1. [Hf(C7H4O3)(OH)2(H2O)3] (solvent: water), capped trigonal prismatic, singlet, ligand bound by 1 carboxyl O and 1 phenolic O; ligand, in any protonation state: salicylate: B3LYP-D4/C-PCM with 12 explicit outer waters average Hf–O_phenol distance 2.091 Å, average distance from hafnium to the coordinated carboxyl oxygen 2.169 Å, mean Hf–O(hydroxo) distance 2.066 Å, d_avg(Hf–OH₂) 2.313 Å, number of H-bonds donated to outer-shell waters 8, no. of H-bonds accepted from outer H₂O 6